Simulation summary

Within HSE06+D3(BJ), C12H6Se6 in #15 (under an applied pressure of 2 GPa) (remark: doubtful: the cell isn't fully relaxed) is found to have a calculated band gap of 1.5 eV.
Within HSE06, CrNi5Cu2 in #139 (remark: doubtful: it relaxed to a cell whose proportions differ from the given one's by over 8%) is found to have a density of states within about 0.2 eV of the Fermi level of 0.269 states/eV per atom, a spin polarisation near the Fermi level of 18.97 % and a largest spin moment on one atom of 3.426 μB.
Within r2SCAN, Zn2Sn2GeO8 in C2/m is found to have a volume of 13 Å³/atom.
Within PBEsol, Pd4Ag5 in #12 is found to have a formation energy of 0.0 eV/atom.
Within mBEEF, EuHg in #166 is found to have a density of states within about 0.4 eV of the Fermi level of 1.999 states/eV per atom, a spin polarisation near the Fermi level of 68.04 % and a largest spin moment on one atom of 6.851 μB.
Pd5Al in #65 was studied in EAM (force field), where its lowest optical phonon at the zone centre (negative if imaginary) equals 109.6 cm⁻¹.
Within r2SCAN, LaPtIn4Ga2 in #123 (ε_biax = -3% in the (001) plane) is found to have a volume of 22 Å³/atom.
InAl2GaAs2Sb2 in #8 was studied in SCAN+rVV10, where its formation energy equals -0.3 eV/atom.
Mg2InAl2 in #10 was studied in TM, where its calculated band gap equals 0.0 eV.
Mn2Al in #139 (+1% biaxial strain in (110), no Poisson relaxation) was studied in PBEsol, where its density of states within about 0.2 eV of the Fermi level equals 0.897 states/eV per atom, its mean Fermi velocity equals 2.140 10⁵ m/s, its energy relative to the unstrained cell equals 3.700 meV/atom and its mean in-plane stress, positive in tension equals 5.064 GPa.
Within PET-OMAD-S (machine-learned potential), TlRhS2 in #160 is found to have a bulk modulus of 68 GPa.
Within HSE06+D3(BJ), ZrP2O6F2 in #164 is found to have an electron effective mass of 1.05 m_e.